PET-OMAD-S (machine-learned potential) run on HfZr2N3 (P-3m1) finished: volume per atom = 11.6 Å3/atom
MACE-MPA-0 (machine-learned potential) run on Ti₂Nb₂CoRu₃ (Fmmm) finished: volume per atom = 15.0 Å3/atom
PBEsol run on NiCuAl (P3m1) finished: volume per atom = 12.1 Å3/atom
PET-OMat-S (machine-learned potential) run on Cs2InBiCl6 (Fm-3m) finished: volume per atom = 37.9 Å3/atom
r2SCAN run on In2PAs (I-42d) finished: volume per atom = 27.1 Å3/atom
PBE run on Pb₃HgSeTe₃ (Amm2) finished: volume per atom = 34.7 Å3/atom
PET-OMat-S+D3(BJ) (machine-learned potential) run on CaYScTe₂Se₂ (P2/m) finished: volume per atom = 28.5 Å3/atom
SevenNet-0 (machine-learned potential) run on ordered MgGe₀.₅Si₀.₅N₂ (P2₁) finished: volume per atom = 11.4 Å3/atom